Task: estimate the r²SCAN+U and HSE06 result for Mn1 O8 V3 Zn2 in C2/m, #12 (remark: has imaginary modes).
Answer: high-frequency relative permittivity 4.65, RI 2.16, n<sub>max</sub> − n<sub>min</sub> 0.116, reflectivity below the band gap 0.134, α<sub>e</sub> 19.6 Å³ per formula unit and highest LO frequency of the IR-active modes 718 cm^-1

Task: estimate the r2SCAN meta-GGA result for Ag2 Mg1 S4 Sn1 in P-42m, #111.
Answer: n<sub>o</sub> 2.397 and n<sub>c</sub> 2.529

Q: What does PBEsol+U give for pyrochlore In<sub>2</sub>Ru<sub>2</sub>O<sub>7</sub>?
A: The highest LO frequency of the IR-active modes is 707 cm^-1.

Q: What does r2SCAN meta-GGA give for hexagonal WSi2 in P6222?
A: The average linear TEC at T = 100 K is 3.2 10⁻⁶/K, the average linear TEC at T = 200 K is 6.0 10⁻⁶/K, the average linear TEC at T = 300 K is 7.1 10⁻⁶/K, the average linear TEC at T = 400 K is 7.6 10⁻⁶/K, the average linear TEC at T = 500 K is 7.8 10⁻⁶/K and the average linear TEC at T = 700 K is 8.1 10⁻⁶/K.
In experiments on WSi2 (I4/mmm), the linear thermal expansion coefficient is 8.31 10⁻⁶/K (298 to 1273 K).

Task: estimate the r2SCAN meta-GGA result for Hf5 Sb3 Zn1 in P6<sub>3</sub>/mcm, #193.
Answer: ħω_p 2.7 eV, root-mean-square Fermi velocity 0.38 ×10⁶ m/s, density of states at the Fermi level for both spins 0.41 per eV per atom, electron-phonon coupling parameter λ<sub>ep</sub> 0.32, transport EPC parameter 0.33 and phonon energy ħω where cumulative λ<sub>tr</sub>(ω) reaches λ<sub>tr</sub>/2 12 meV

Task: estimate the HSE06+SOC result for electrons in As6 Ba1 Pt4 in C2/c, #15.
Answer: S (600 K, doping 1e+18 cm⁻³) -490 μV K⁻¹, S (600 K, doping 1e+19 cm⁻³) -301 μV K⁻¹, S (600 K, doping 1e+20 cm⁻³) -129 μV K⁻¹ and S (600 K, doping 1e+21 cm⁻³) -44 μV K⁻¹

Q: What does HSE06+SOC give for electrons in Be1 Cd1 Ge2 P4 in I-4, #82?
A: The S (600 K, doping 1e+18 cm⁻³) is -561 μV K⁻¹, the S (600 K, doping 1e+19 cm⁻³) is -367 μV K⁻¹, the S (600 K, doping 1e+20 cm⁻³) is -201 μV K⁻¹ and the S (600 K, doping 1e+21 cm⁻³) is -109 μV K⁻¹.

Q: What does r²SCAN+rVV10 give for Ba1 F1 Se2 Y1 in P4/mmm, #123?
A: The isochoric specific heat capacity (298 K) is 0.293 J/g·K.